Within r2SCAN+U, monoclinic MnAuAlO$_{4}$ (space group P2/c) is found to have a bulk modulus of 127 GPa.

Within DFT-r2SCAN, monoclinic Ni$_{3}$RuPt$_{2}$ (space group C2/m) is found to have a bulk modulus of 232 GPa.

Within r2SCAN+rVV10, monoclinic GaAl$_{5}$Se$_{6}$ (space group C2/m) is found to have a bulk modulus of 31 GPa.

Within DFT-r2SCAN, trigonal Cs$_{2}$TeO$_{3}$ (space group P321) is found to have a bulk modulus of 21 GPa.

Within DFT-r2SCAN, La3Th2Ge3 (space group P63/mcm) is found to have a bulk modulus of 62 GPa.

Within DFT (LDA), cubic Ti$_{6}$Pd$_{16}$Al$_{7}$ (space group Fm-3m) is found to have a bulk modulus of 183 GPa.

chalcopyrite AgInS$_{2}$ (space group I-42d) was studied in r2SCAN+rVV10, where its bulk modulus equals 62 GPa. Experiment gives it a bulk modulus of 54.1 GPa (chalcopyrite).

Within DFT-r2SCAN, cubic CaPd$_{3}$O$_{4}$ (space group Pm-3n) is found to have a bulk modulus of 184 GPa.

trigonal Sc$_{2}$Ge$_{3}$Br$_{12}$ (space group P-3) was studied in r2SCAN+rVV10, where its bulk modulus equals 15 GPa.

Within DFT-r2SCAN, cubic Zn$_{4}$Be$_{3}$Si$_{3}$O$_{12}$ (space group P-43n) is found to have a bulk modulus of 75 GPa.

Within r2SCAN+D4, AgRhP2O7 (space group P21/c) is found to have a bulk modulus of 69 GPa.

Within DFT-r2SCAN, monoclinic LiCd$_{2}$InS$_{4}$ (space group P2/m) is found to have a bulk modulus of 33 GPa.

trigonal Mo$_{2}$ReIr$_{2}$B$_{3}$ (space group P3m1) was studied in DFT-r2SCAN, where its bulk modulus equals 301 GPa.

monoclinic GeO$_{2}$ (space group C2/c) was studied in DFT-r2SCAN, where its bulk modulus equals 32 GPa. In experiments on GeO2 (rutile type, P42/mnm), the bulk modulus is 265 GPa (K' fixed at 4, high-pressure X-ray diffraction).

triclinic As$_{7}$PO$_{20}$ (space group P1) was studied in DFT-r2SCAN, where its bulk modulus equals 109 GPa.

Within DFT-r2SCAN, ZrGaAl2 (space group I4/mmm) is found to have a bulk modulus of 111 GPa.